Calculated properties

Formula	System	Functional	Remark	Mo 3d5/2 core-level binding energy (CLBE, Fermi-level reference, aligned to one measured peak) [eV]	Mo 3d5/2 binding energy shift relative to the substrate peak [eV]	Initial-state part of BE(Mo 3d5/2) − BE(substrate Mo 3d5/2) [eV]	Final-state (screening) contribution to the Mo 3d5/2 binding energy shift from the substrate line [eV]
bare Mo(110)	surface Mo atom (bonded to 10 Mo, and to I of the adsorbate; level with the adsorbate-free surface's top heavy atom; one of 2 alike) beside intact adsorbed HI, coverage 0.89 per nm²	r2SCAN ΔSCF on r2SCAN+rVV10 geometries	its lab check passed, but had no case like this; at best metastable, as a reacted form is lower	227.70	-0.19	-0.07	-0.12